{"compound": "rhombohedral In4Ga3O9(AsO4)", "space_group": "R3", "method": "r2SCAN+rVV10", "enthalpy of formation [eV atom⁻¹]": -1.8}
{"compound": "tetragonal ZrPtAu", "space_group": "I4mm", "method": "r2SCAN", "theoretical density [g/cc]": 14.82, "E_hull (compound itself excluded from the hull) [meV atom⁻¹]": 16, "energy of cohesion [eV atom⁻¹]": 5.89, "density of states at the Fermi level [per eV per atom]": 0.35}
{"compound": "cubic TiMnSb", "space_group": "F-43m", "method": "r2SCAN", "magnetization M [μB/atom]": 0.6}
{"compound": "rhombohedral Cu2Be3B", "space_group": "R-3m", "system": "(11-20)-oriented surface", "method": "PBEsol", "workfunction [eV]": 4.4}